Calculations on InSbPAs (space group Pmm2) (-1.5% biaxial strain in the (010) plane) with PBEsol yield an electronic density of states near the Fermi level (within about 0.2 eV) of 0.303 states/eV per atom, a strain energy E<sub>s</sub> of 3.808 meV per atom and a direction-averaged in-plane stress σ<sub>ip</sub> (positive for tension) of -1.687 GPa.

Calculations on hexagonal TaMoS<sub>2</sub>Se<sub>2</sub> (space group P-6m2) with rev-vdW-DF2 yield an electronic density of states near the Fermi level (within about 0.2 eV) of 0.452 states/eV per atom, a G<sub>VRH</sub> of 31.60 GPa, a polycrystalline Young's modulus (Hill) of 79.36 GPa, an elastic tensor component C<sub>11</sub> of 188.1 GPa, an elastic tensor component C<sub>12</sub> of 51.92 GPa and an elastic tensor component C<sub>13</sub> of 12.40 GPa.

Calculations on trigonal Sn<sub>2</sub>PbSi (space group P3m1) (under an applied pressure of 4.5 GPa) with PBEsol+D3(BJ) yield an electronic density of states near the Fermi level (within about 0.2 eV) of 0.230 states/eV per atom and an average Fermi velocity of 4.812 10⁵ m/s.

With r2SCAN, we obtain for ZrTaWN3 (space group P3m1) (at 5 GPa) an electronic density of states near the Fermi level (within about 0.2 eV) of 0.422 states/eV per atom.

With PBE, we obtain for TaMo (space group Cmmm) an electronic density of states near the Fermi level (within about 0.2 eV) of 0.720 states/eV per atom and an average Fermi velocity of 6.537 10⁵ m/s.

Calculations on an atomically thin sheet of ScInNb<sub>2</sub>S<sub>4</sub>Se<sub>4</sub> with rVV10 yield an electronic density of states near the Fermi level (within about 0.2 eV) of 0.187 states/eV per atom.

With MS2, we obtain for tetragonal HfZr<sub>2</sub>Nb<sub>2</sub>N<sub>5</sub> (space group I4mm) an electronic density of states near the Fermi level (within about 0.2 eV) of 0.346 states/eV per atom.

With r2SCAN, we obtain for Zr3Cu (space group Pm-3m) an electronic density of states near the Fermi level (within about 0.2 eV) of 1.225 states/eV per atom and an average Fermi velocity of 2.801 10⁵ m/s.

With rSCAN, we obtain for WTi3Si2Ge2 (space group Pm) (remark: doubtful: the average over energy may be far from the value at the Fermi level itself, and can even change the other way) an electronic density of states near the Fermi level (within about 0.2 eV) of 0.485 states/eV per atom.

With WC, we obtain for monoclinic Ti<sub>2</sub>SiGe (space group C2/m) (-2.4% equibiaxial strain in (010)) an electronic density of states near the Fermi level (within about 0.2 eV) of 0.487 states/eV per atom.

With PBEsol, we obtain for tetragonal Fe<sub>3</sub>CoPtNi (space group P4mm) (-1% equibiaxial strain in (001)) an electronic density of states near the Fermi level (within about 0.2 eV) of 0.980 states/eV per atom, an electron spin polarization in an energy window around E<sub>F</sub> of -62.14 %, a maximum site-projected spin moment of 2.724 μ_B, a strain energy E<sub>s</sub> of 1.361 meV per atom and a direction-averaged in-plane stress σ<sub>ip</sub> (positive for tension) of -1.564 GPa.

Calculations on ZrVC2 (space group R-3m) with RPBE yield an electronic density of states near the Fermi level (within about 0.2 eV) of 0.457 states/eV per atom and an average Fermi velocity of 3.926 10⁵ m/s.

With r2SCAN, we obtain for monoclinic Ti<sub>2</sub>NiAl<sub>5</sub> (space group P2) an electronic density of states near the Fermi level (within about 0.2 eV) of 0.577 states/eV per atom.

Calculations on orthorhombic ThAu (space group Cmcm) (-1.5% equibiaxial strain in (001)) with r²SCAN+D4 yield an electronic density of states near the Fermi level (within about 0.2 eV) of 1.001 states/eV per atom and an average Fermi velocity of 3.381 10⁵ m/s.

With PBE, we obtain for cubic Gd<sub>3</sub>AlB (space group Pm-3m) an electronic density of states near the Fermi level (within about 0.2 eV) of 1.107 states/eV per atom, an electron spin polarization in an energy window around E<sub>F</sub> of -61.37 % and a maximum site-projected spin moment of 6.847 μ_B.

Calculations on a sheet of CrTaTe4 with RPBE yield an electronic density of states near the Fermi level (within about 0.2 eV) of 0.280 states/eV per atom, an electron spin polarization in an energy window around E<sub>F</sub> of -38.00 % and a maximum site-projected spin moment of 3.094 μ_B.